At the DFT-r2SCAN level, an Y₂PtSi₂(201̄) slab (C2/m, #12) shows a work function of 2.9 eV. According to DFT-r2SCAN, HgAs₂ (P3̄m1, #164) has a calculated least direct gap of 1.30 eV. At the r2SCAN+U level, AlTi₂O₅ (Cmcm, #63) (remark: the magnetic order is undecided) shows a largest atomic moment of 0.34 μB, a magnetisation of 0.13 T and a lead of parallel spins over the best other order of 1 meV per magnetic atom. According to DFT-HSE06, double perovskite NaCa₂IO₆ has a calculated least direct gap of 5.11 eV.